{"compound": "the reaction H2* → 2 H* on Mo(110) precovered with 10.7 F per nm²", "system": "1.12 nm² cell", "method": "optB88-vdW//rev-vdW-DF2", "remark": "the same calculation in rev-vdW-DF2 missed its lab check on clean surfaces' barriers; the layer has a lower arrangement that the search missed", "reverse activation energy relative to the separately adsorbed products [eV]": 1.12, "TS energy vs. gas-phase reactant [eV]": 0.07, "transition-state energy relative to that on the clean surface, both referenced to the gas phase [eV]": 0.33}